First-principles data

Within r2SCAN, monoclinic Be2 Cs1 F8 In1 [No. 12] is found to have a principal component of the electric field gradient at the cesium site of -4.78 ×10²¹ V/m², an asymmetry parameter η of the Cs EFG tensor of 0.79, a Cs NQCC (absolute value) of 0.396 MHz, a highest Cs NQR frequency of 0.079 MHz, a principal component of the electric field gradient at the beryllium site of -0.42 ×10²¹ V/m² and an asymmetry parameter η of the Be EFG tensor of 0.08.